DFT results

Within r²SCAN+rVV10, SrTiO3 (100) [Pm-3m] with a PtSb (10-10) [P63/mmc] overlayer is found to have a minimum atom–atom distance between film and substrate of 2.08 Å and an interfacial dipole energy of 0.50 eV.
BeTe (110) [F-43m] with a TiSi (001) [Pnma] overlayer was studied in r²SCAN+rVV10, where its minimum atom–atom distance between film and substrate equals 2.24 Å and its interfacial dipole energy equals -0.30 eV.
SrTiO3 (110) [Pm-3m] with a LaPb3 (110) [Pm-3m] overlayer was studied in r²SCAN+rVV10, where its minimum atom–atom distance between film and substrate equals 2.32 Å and its interfacial dipole energy equals -0.60 eV.
Within r²SCAN+rVV10, Si3N4 (10-10) [P31c] with a LaBi (100) [Fm-3m] overlayer is found to have a minimum atom–atom distance between film and substrate of 2.29 Å and an interfacial dipole energy of -0.47 eV.